Simulation summary

Within r²SCAN, the Lu–Nb complex (Lu_{Hf}–Nb_{Hf}) in baddeleyite-type HfO2 is found to have a pairing energy (positive if bound) for Lu_{Hf}¹⁻ + Nb_{Hf}¹⁺ ⇌ (Lu_{Hf}-Nb_{Hf})⁰ of 0.32 eV, a pairing energy (positive if bound) for Lu_{Hf}¹⁻ + Nb_{Hf}⁰ ⇌ (Lu_{Hf}-Nb_{Hf})¹⁻ of 0.07 eV and a pairing energy (positive if bound) for Lu_{Hf}¹⁻ + Nb_{Hf}¹⁻ ⇌ (Lu_{Hf}-Nb_{Hf})²⁻ of -0.17 eV. A neutral Ge vacancy in Ni2Ge in Pnma (μ_Ge at the Ge-rich limit) was studied in r²SCAN, where its ΔEf equals 1.55 eV.